Simulation summary

## interstitial C at the asymmetric 48.9° grain boundary (1 -4 0)/(-10 -2 7) (Σ51) in bcc Mo, site ranked 37 of 123 from the most stable by a learned potential, 0.81 solute atoms per nm²
DFT-PBEsol results
remark: not checked against measurements; the solute changed the boundary's structure
segregation energy from its most stable site in bulk Mo (negative if bound): -1.41 eV